Sr/Ta co-substituted Pca2₁ HfO2 (Sr on 6.25% of cation sites, Ta on 12.5% of cation sites), stress-free, one quasi-random Hf26Ta4Sr2O64 cell by r2SCAN+rVV10 => mean strain-clamped static permittivity, electronic plus ionic 23.9, ε_aa(0) at fixed strain, a being the long axis 20.3, ε_22^S (static) 27.3, ε_c at fixed strain (static, polar axis) 24.1
tetragonal P42/nmc HfO2 with Al and Mo substituting 12.5% and 6.25% of the cations, respectively, stress-free, one quasi-random Hf26Al4Mo2O64 cell by LDA (remark: the same calculation in r2SCAN+rVV10 missed its lab check; the tetragonal cell is distorted, and is tetragonal only on average) => mean strain-clamped static permittivity, electronic plus ionic 30.4, smallest principal component of the clamped static dielectric tensor 19.6, intermediate principal value of the clamped static dielectric tensor 31.7, maximum principal value of the clamped static dielectric tensor (constant strain) 40.0
Y/Mo co-substituted Pca2₁ Hf0.5Zr0.5O2 (Y on 12.5% of cation sites, Mo on 6.25% of cation sites), stress-free, one quasi-random Hf13Zr13Y4Mo2O64 cell by LDA => mean strain-clamped static permittivity, electronic plus ionic 24.6, ε_aa(0) at fixed strain, a being the long axis 20.7, ε_22^S (static) 27.2, ε_c at fixed strain (static, polar axis) 25.9
perovskite BaZrO3 with 1 Mg substituting for Zr and 1 O vacancy per 8 formula units, lowest arrangement found, stress-free, space group P4mm, pseudocubic axes a ≤ b ≤ c, single domain at 0 K and fixed strain by r2SCAN+rVV10 with PBEsol's Born charges and ε∞ (remark: this method missed its lab check; functionals disagree on whether it's polar; its symmetry isn't settled) => average static dielectric constant 39.5, zero-frequency relative permittivity along a 37.8, static dielectric tensor component ε_bb 37.8, total (ionic + electronic) dielectric constant in the c direction 42.9
(001) SrTiO3/CaTiO3 perovskite SL, 1 and 3 cation planes in turn, stress-free, space group Pmc21, pseudocubic axes a ≤ b, single domain at 0 K and fixed strain by LDA (remark: the same calculation in r2SCAN+rVV10 missed its lab check; functionals disagree over twofold along one direction; the cell is polar, so this may be a frozen ferroelectric's response; omits the quantum motion that keeps real SrTiO3 non-polar) => average static dielectric constant 250, static dielectric constant perpendicular to the layers 199, zero-frequency relative permittivity along a 275, static dielectric tensor component ε_bb 275, total (ionic + electronic) dielectric constant in the c direction 199
monoclinic (P21/c) HfO2 with Y on 6.25% and Ce on 3.12% of cation sites and compensating vacancies on 1.56% of O sites, stress-free, one quasi-random Hf29Y2CeO63 cell by LDA => mean strain-clamped static permittivity, electronic plus ionic 18.0, smallest principal component of the clamped static dielectric tensor 15.3, intermediate principal value of the clamped static dielectric tensor 18.7, maximum principal value of the clamped static dielectric tensor (constant strain) 20.1
Be-alloyed rock-salt MgO containing 6 Be in place of Mg per 16 formula units, one quasi-random cell, stress-free, space group P1, pseudocubic axes a ≤ b ≤ c, single domain at 0 K and fixed strain by LDA (remark: the same calculation in r2SCAN+rVV10 missed its lab check; the rock-salt cell is probably only metastable; the rock-salt cell is far from its ideal form; r2SCAN+rVV10 misses the rise in permittivity seen in real (Be,Mg)O films) => average static dielectric constant 9.61, zero-frequency relative permittivity along a 7.15, static dielectric tensor component ε_bb 14.6, total (ionic + electronic) dielectric constant in the c direction 7.06
polar orthorhombic (Pca21) HfO2 with La on 3.12% of the cation sites and H on 1.56% of the anion sites, stress-free, one quasi-random Hf31LaO63H cell by HSE06 => mean strain-clamped static permittivity, electronic plus ionic 21.0, ε_aa(0) at fixed strain, a being the long axis 18.5, ε_22^S (static) 22.6, ε_c at fixed strain (static, polar axis) 21.9
ZrO2:Ba,Nb (6.25 and 12.5 cat%, respectively) in the monoclinic P21/c phase, stress-free, one quasi-random Zr26Nb4Ba2O64 cell by PBEsol => mean strain-clamped static permittivity, electronic plus ionic 24.9, smallest principal component of the clamped static dielectric tensor 19.2, intermediate principal value of the clamped static dielectric tensor 27.1, maximum principal value of the clamped static dielectric tensor (constant strain) 28.5
tetragonal (P42/nmc) ZrO2 with Y on 3.12% of the cation sites and Cl on 1.56% of the anion sites, stress-free, one quasi-random Zr31YO63Cl cell by PBEsol (remark: the same calculation in r2SCAN+rVV10 missed its lab check; the tetragonal cell is distorted, and is tetragonal only on average; the cell is held, and may deform if free) => mean strain-clamped static permittivity, electronic plus ionic 53.0, smallest principal component of the clamped static dielectric tensor 20.8, intermediate principal value of the clamped static dielectric tensor 67.4, maximum principal value of the clamped static dielectric tensor (constant strain) 70.8
tetragonal (P42/nmc) ZrO2 with Eu on 6.25% of the cation sites and compensating vacancies on 1.56% of the O sites, stress-free, one quasi-random Zr30Eu2O63 cell by PBEsol (remark: the same calculation in r2SCAN+rVV10 missed its lab check) => mean strain-clamped static permittivity, electronic plus ionic 44.0, smallest principal component of the clamped static dielectric tensor 23.2, intermediate principal value of the clamped static dielectric tensor 52.8, maximum principal value of the clamped static dielectric tensor (constant strain) 56.0
perovskite BaTiO3 with 4 K for Ba and 4 Nb for Ti per 8 formula units, one quasi-random cell, stress-free, space group Cc, pseudocubic axes a ≤ b ≤ c, single domain at 0 K and fixed strain by LDA (remark: the same calculation in r2SCAN+rVV10 missed its lab check; the cell is polar, so this may be a frozen ferroelectric's response) => average static dielectric constant 114, zero-frequency relative permittivity along a 147, static dielectric tensor component ε_bb 96.8, total (ionic + electronic) dielectric constant in the c direction 96.8
monoclinic-phase Hf0.5Zr0.5O2 (P21/c) with 1.56% of anion sites occupied by S, stress-free, one quasi-random Hf16Zr16O63S cell by HSE06 => mean strain-clamped static permittivity, electronic plus ionic 18.8, smallest principal component of the clamped static dielectric tensor 15.8, intermediate principal value of the clamped static dielectric tensor 19.5, maximum principal value of the clamped static dielectric tensor (constant strain) 21.3
Se-substituted polar orthorhombic HfO2 (Pca2_1) with Se on 1.56% of the anion sites, stress-free, Hf32O63Se cell by HSE06 => mean strain-clamped static permittivity, electronic plus ionic 21.7, ε_aa(0) at fixed strain, a being the long axis 19.2, ε_22^S (static) 23.4, ε_c at fixed strain (static, polar axis) 22.4
anatase TiO2 co-doped with 1 Bi substituting for Ti and 1 interstitial H per 16 formula units, lowest arrangement found, stress-free, space group Pm, the ideal anatase cell's axes a ≤ b, single domain at 0 K and fixed strain by PBEsol (remark: the same calculation in r2SCAN+rVV10 missed its lab check) => average static dielectric constant 46.9, zero-frequency relative permittivity along a 50.7, static dielectric tensor component ε_bb 61.4, total (ionic + electronic) dielectric constant in the c direction 28.4
P42/nmc HfO2 containing 3.12 cation% Mg, compensating O vacancies on 1.56% and further uncompensated O vacancies on 1.56% of the O sites, stress-free, one quasi-random Hf31MgO62 cell by PBEsol (remark: the same calculation in r2SCAN+rVV10 missed its lab check; the tetragonal cell is distorted, and is tetragonal only on average; the cell is held, and may deform if free; linear only in small fields; functionals disagree widely) => mean strain-clamped static permittivity, electronic plus ionic 51.1, smallest principal component of the clamped static dielectric tensor 20.0, intermediate principal value of the clamped static dielectric tensor 54.4, maximum principal value of the clamped static dielectric tensor (constant strain) 78.8